First-principles data

When a (110)-oriented MnV surface (space group Pm-3m, No. 221) (8.0-Å-thick slab) is calculated with PBEsol (remark: doubtful), the mean distance to the nearest neighbour is 2.396 Å, the distance between the film's outermost nuclei is 6.010 Å and the shortest distance between two atoms is 2.341 Å. When the (11-20) surface of Pb5S3SeTe (space group R3m) (8.6 Å film) is calculated with PBEsol, the mean distance to the nearest neighbour is 2.785 Å, the distance between the film's outermost nuclei is 7.019 Å and the shortest distance between two atoms is 2.723 Å. When the (0001) surface of CuZn3 (space group P63/mmc) (8.6 Å film) is calculated with PBE, the mean distance to the nearest neighbour is 2.661 Å, the distance between the film's outermost nuclei is 6.840 Å and the shortest distance between two atoms is 2.625 Å. When an atomically thin sheet of Sn₃S₂Se₃Te (space group Cm, No. 8) (2 ML) is calculated with PBE+D3(BJ), the mean distance to the nearest neighbour is 2.676 Å, the height between the outermost atoms is 9.635 Å and the mean spacing of the layers is 6.073 Å.